Simulation summary

MACE-MPA-0 (machine-learned potential) predicts that ZrSiO<sub>4</sub> in C2/m has a formation energy per atom of -3.1 eV/atom. Experimentally, ZrSiO4 (phase not stated) has a formation enthalpy of -484 kcal/mol (298 K). DFT (LDA) predicts that PdAg5Sn2 in Pmm2 (remark: doubtful: it includes the strain energy of another functional's geometry) has a formation energy per atom of -0.1 eV/atom. PET-MAD-S 1.6 (machine-learned potential) gives ordered In<sub>0.25</sub>Al<sub>0.75</sub>Sb in Pm a formation energy per atom of -0.2 eV/atom. DFT-PBEsol gives RbPb<sub>2</sub>I<sub>5</sub> in I4/mcm a formation energy per atom of -1.0 eV/atom. r2SCAN+rVV10 predicts that wurtzite GaAs in P63mc has a formation energy per atom of -0.4 eV/atom. Experiment gives GaAs (F-43m) a formation enthalpy of -71 kJ/mol (298 K). PBE+D3(BJ) predicts that NaAgB2Se4 in I422 (remark: doubtful: it includes the strain energy of another functional's geometry) has a formation energy per atom of -0.2 eV/atom. DFT-PBE predicts that ordered Cd<sub>0.5</sub>Hg<sub>0.5</sub>S<sub>0.5</sub>Te<sub>0.5</sub> in R3m has a formation energy per atom of -0.3 eV/atom. DFT-PBEsol predicts that PbPd3Te4 in Pmmm (remark: doubtful: it includes the strain energy of another functional's geometry) has a formation energy per atom of -0.1 eV/atom. DFT-PBEsol gives InBP2 in P3m1 a formation energy per atom of 0.2 eV/atom. AM05 gives Au3Sn2Sb2 in Cm (remark: doubtful: it includes the strain energy of another functional's geometry) a formation energy per atom of -0.1 eV/atom. PBE+U gives Ba<sub>2</sub>Sr<sub>2</sub>Mn<sub>3</sub>F<sub>14</sub> in P-62m a formation energy per atom of -3.6 eV/atom. LDA+SOC gives SiSn in R3m (remark: doubtful: it includes the strain energy of another functional's geometry) a formation energy per atom of 0.2 eV/atom.